Calculated properties

Q: What does DFT-HSE06 give for Li4FeW3O12 [P2]?
A: The calculated min. direct gap is 2.18 eV and the calculated electronic band gap E_g with SOC included is 2.06 eV.

Q: What does DFT-r2SCAN give for ZrTiAs2 [P63mc]?
A: The elastic constant C11 is 193 GPa, the elastic constant C12 is 80.6 GPa, the elastic constant C13 is 92.8 GPa, the elastic constant C33 is 216 GPa and the elastic constant C44 is 116 GPa.